{"formula": "BiAsO4", "sg": "I41/a", "measured": "a = 5.08, c = 11.7 Å (tetragonal), density = 7.64 g/cm³ (tetrarooseveltite, scheelite type, from X-ray cell)", "xc": "DFT (PBE)", "lattice parameter a [Å]": 5.165, "c [Å]": 11.89, "crystallographic density D_x [g/cm3]": 7.287, "average nearest-neighbor distance [Å]": 1.859, "minimum nearest-neighbour distance [Å]": 1.744}
{"formula": "hexagonal AlBNAs", "sg": "#187", "xc": "PBE+D3(BJ)", "lattice parameter a [Å]": 3.256, "c [Å]": 6.527, "crystallographic density D_x [g/cm3]": 3.510, "average nearest-neighbor distance [Å]": 1.880, "mean As–neighbor distance (3 nearest neighbors) [Å]": 1.880}
{"formula": "orthorhombic Co2Ni2Si7Ge", "sg": "#42", "xc": "DFT (PBE)", "lattice parameter a [Å]": 7.672, "b lattice parameter [Å]": 7.698, "c [Å]": 10.83}
{"formula": "trigonal Al2NP", "sg": "#156", "xc": "DFT (PBE)", "lattice parameter a [Å]": 3.487, "c [Å]": 5.794}
{"formula": "CdZnO2", "sg": "P3m1", "case": "N substituting for O (site 2 of 8), 4.17% N", "xc": "r2SCAN meta-GGA", "lattice parameter a [Å]": 3.400, "c [Å]": 22.48, "average distance from the dopant site to its 4 nearest neighbors [Å]": 2.002, "change in cell volume per atom [%]": 0.048}
{"formula": "monoclinic indium gallium aluminum arsenide (In2GaAlAs4)", "sg": "#8", "xc": "DFT (PBEsol)", "lattice parameter a [Å]": 13.75, "b lattice parameter [Å]": 4.153, "c [Å]": 7.197, "crystallographic density D_x [g/cm3]": 5.138, "average nearest-neighbor distance [Å]": 2.496, "conventional unit cell angle β [degrees]": 99.94}
{"formula": "trigonal TaMoS3Se", "sg": "#156", "case": "chlorine replacing sulfur (site 1 of 3), 1 in 12", "xc": "rev-vdW-DF2", "lattice parameter a [Å]": 3.273, "c [Å]": 12.48, "average distance from the dopant site to its 3 nearest neighbors [Å]": 2.556, "change in cell volume per atom [%]": 0.006}
{"formula": "titanium iron antimonide (TiFeSb)", "case": "(110) slab, about 8 Å thick", "xc": "DFT (PBEsol)", "lattice parameter a [Å]": 4.154, "b lattice parameter [Å]": 5.874, "average nearest-neighbor distance [Å]": 2.406, "vertical height h between the lowest and highest atoms [Å]": 6.314}